| Formula | Symmetry | Case | Theory | Result |
|---|---|---|---|---|
| orthorhombic CsCdP3O9 | Pnma | - | r²SCAN | root-mean-square displacement of Cs along one axis at 298 K 0.141 Å; root-mean-square displacement of Cd along one axis at 298 K 0.095 Å; root-mean-square displacement of P along one axis at 298 K 0.102 Å; root-mean-square displacement of O along one axis at 298 K 0.137 Å |
| SmOBr | P4/nmm | at 300 K | r2SCAN+rVV10 | intragrain lattice thermal conductivity along a for a grain size of 100 nm 7.1 W m⁻¹ K⁻¹; b-axis lattice thermal conductivity of a single 100 nm grain 7.1 W m⁻¹ K⁻¹; κL along c in a single 100 nm grain 1.2 W m⁻¹ K⁻¹ |